DFT results

Crystal, Case, Theory, Remark, "Transition-state destabilization relative to the clean surface, both energies referenced to the gas (positive = less stable) [eV]"
the reaction CH3OH* → CH2OH* + H* on Ru(0001) precovered with 1.3 dmpd per nm², "1.59 nm² cell, dmpd: 2,4-dimethylpentadienyl", optB88-vdW//rev-vdW-DF2, the same calculation in rev-vdW-DF2 missed its lab check on clean surfaces' barriers; the clean surface's cell may differ in width, 0.15
the reaction MoCp(CO)2(NO)* → MoCp(CO)(NO)* + CO* on Mo(321) precovered with 10.8 NH per nm², 1.67 nm² cell, optB88-vdW//rev-vdW-DF2, the same calculation in rev-vdW-DF2 missed its lab check on clean surfaces' barriers; the saddle has no imaginary mode on a rigid slab; an earlier saddle may be higher; it binds differently on the clean surface, 4.01